DFT results

- free-standing pristine monolayer 1H-WSe2: r2SCAN+rVV10 highest occupied molecular orbital (HOMO) energy with respect to vacuum -5.34 eV, lowest unoccupied molecular orbital (LUMO) energy with respect to vacuum -3.64 eV
- amorphous SiO₂ with a surface OH density of 4.1 nm⁻², band of the Hf-N stretch of N bonded to two C and Hf (mixed with the rock of CH3 bonded to N; the 2nd highest in wavenumber of 3 such; one mode per cell) at the reacting site after the step O-H* + Hf(NEtMe)4 → O-Hf(NEtMe)3* + HNEtMe, 1.5 nm² supercell: rev-vdW-DF2 (remark: such values missed their lab check in r2SCAN+rVV10; one small patch, and a learned potential made the glass; the product may have lower forms) harmonic vibrational frequency 517 1/cm
- bare β-Si₃N₄ (0001) surface, C atom (bonded to 3 H and Al) of intact adsorbed AlMe3, coverage 0.67 × 10¹⁴ cm⁻²: r2SCAN on r2SCAN+rVV10 geometries (remark: the surface is metastable, as it has a lower form; at best metastable, as a reacted form is lower) Bader atomic charge q(C) in the electronic ground state -0.77 e, Bader charge of C with the core hole (hole charge included) -1.39 e, Bader electron gain ΔN of the adsorbate in response to core ionization (overestimates the transferred charge) 0.18
- interstitial H in amorphous In-Ga oxide (In:Ga = 1:1): HISS (remark: a learned potential made the glass; not checked against measurements; some of its traps are shallow in r2SCAN, and may ionise in a larger cell) standard deviation across sites of the energy of a hydroxyl next to two trapped electrons relative to the hydride in charge state -1 0.42 eV